Crystal & Space group & Case & lab value & Functional & Remark & Average electron effective mass [m₀] \\
\hline
WSe2 & P-6m2 & (0001) in-plane biaxial strain of +1.5% & - & HSE06+D3 & doubtful & 0.42 \\
Si3Ge4 & C2/m & pressure: 4 GPa & - & DFT-PBEsol & doubtful & 0.26 \\
Sc2GeO5 & C2/c & +2% strain along [010], no Poisson relaxation & - & SG4 & - & 0.81 \\
wurtzite ZnTe & P63mc & -2% uniaxial strain along [11-20] & unstrained ZnTe (F-43m): electron mass = 0.124 m_e (conduction band edge) & AM05 & - & 0.09 \\
Mo4SeTe7 & P3m1 & -1.2% biaxial strain in the (0001) plane & - & DFT (LDA) & - & 0.45 \\
Pb3Ti2SnO9 & Cm & [001] axis strained uniaxially by -3% & - & revTPSS & - & 1.31 \\
Ta2O5 & C2/m & - & - & DFT (r2SCAN) & doubtful: it relaxed to a cell whose proportions differ from the given one's by over 8% & 0.76 \\
Na2AgTlF6 & R3 & at 7.5 GPa & - & hybrid DFT (HSE06) & - & 0.59 \\
CS2 & Cmce & - & - & DFT (LDA) & doubtful: it relaxed to a cell whose proportions differ from the given one's by over 8% & 0.57 \\
Sc3InAlN5 & R3m & pressure: 6 GPa & - & MS2 & - & 0.47 \\
Cu2N2C2SO & Pm & - & - & TASK & - & 0.99 \\
Sr2Ge3S8 & C2/m & - & - & hybrid DFT (HSE06) & doubtful & 0.64 \\
Li2CdSTe & P3m1 & - & - & DFT (LDA) & - & 0.15 \\
AgGa2S3I & Cm & - & - & DFT (LDA) & - & 0.19 \\
Ag2ZnSiO4 & C2/m & - & - & GAM & - & 0.32 \\
Gd2S3-type Y2O3 & - & (001) in-plane biaxial strain of -0.8% & - & DFT (r2SCAN) & - & 0.65 \\
SrBiFeSnO6 & R3 & - & - & DFT-PBEsol & not the ground state; doubtful: two programs disagree under PBEsol & 2.83 \\
CdZrN2 & P3m1 & constrained to the ZnZrN2 lattice & - & BLYP & - & 0.37 \\
Hg2Zn5S7 & I-4m2 & - & - & hybrid DFT (HSE06) & - & 0.20 \\
Hg3Mg5S7Se & P3m1 & - & - & rSCAN & - & 0.19 \\
C12H12Cl12 & P-1 & - & - & DFT (LDA) & - & 2.26 \\
Ge2Bi2S2Te3 & R3m & (0001) in-plane biaxial strain of +0.8% & - & r2SCAN+rVV10 & - & 0.23 \\
Cs2La2TeSe3 & P3m1 & - & - & DFT-PBEsol & - & 0.56 \\
BaPbAl4Se4Te4 & C222 & - & - & DFT (r2SCAN) & - & 0.98 \\
MgHg2ZnTe4 & Pmm2 & -3% strain along [001], no Poisson relaxation & - & DFT-PBEsol & - & 0.04 \\
K2TlNbO4 & I-42m & - & - & DFT (r2SCAN) & doubtful & 1.10 \\
KGaGeO4 & I-4 & [110] axis strained uniaxially by -1% & - & DFT (r2SCAN) & - & 0.52 \\
KIn3As2Se2 & P-4m2 & - & - & PBEsol+D3(BJ) & doubtful: the gap is so narrow that the bands may be inverted & 0.06 \\
KNaZn3O4 & Cm & +2.25% biaxial strain in the (001) plane, other dimensions held & - & DFT (r2SCAN) & - & 0.28 \\
Pb2CdSnS4 & R3m & - & - & MS-B86bl & doubtful & 0.20 \\
Pb4MgS3Se2 & I4mm & sheared by +3% between the [100] and [001] axes & - & AM05 & doubtful: the cells may differ in a second way, such as a distortion that only some of them made, so their differences needn't come from the stated change & 0.34 \\
scheelite LuVO4 & - & sheared by +1.5% between the [001] and [100] axes & - & DFT (r2SCAN) & - & 2.25 \\